Formula  Space group  System  Theory  Remark  Calculated band gap [eV]
RbGeH3  P21/m  -  HISS  -  3.42
In2Al2AsSb3  P-4m2  -  rev-vdW-DF2  doubtful: the gap is so narrow that the bands may be crossed or inverted  0.10
SrBiPO6  P312  lattice fixed to that of BaBiPO6  DFT (PBEsol)  -  1.41
RbNaAuSb  Ama2  -  HSE06 hybrid DFT  -  1.28